When Fe4RhCo3 (space group P4/mmm, No. 123) is calculated with optB86b-vdW (remark: doubtful: it includes the strain energy of another functional's geometry), the enthalpy of formation is 0.00 eV per atom.
When ordered In0.75Ga0.25Te0.5Se0.5 (space group P3m1, No. 156) is calculated with PBE+D3(BJ), the enthalpy of formation is -0.34 eV per atom.
When CaPbHf2O6 (space group P4/mmm) is calculated with r2SCAN, the enthalpy of formation is -3.10 eV per atom.
We ran RPBE on YMnSi (space group P4/nmm) and found that its enthalpy of formation is -0.60 eV per atom.